Formula; Symmetry; Theory; Result
AgAuHgP2; Cmcm; r2SCAN+rVV10; "density 8.96 g/cm³; cohesive energy 3.05 eV/atom"
KMn2P2; I4/mmm; r2SCAN+rVV10; "density 3.46 g/cm³; cohesive energy 3.66 eV/atom; states at Fermi level 0.31 per eV per atom"